MnFeC2O6 in R-3, (0001) in-plane biaxial strain of +3% by GGA-PBE => computed band gap 0.00 eV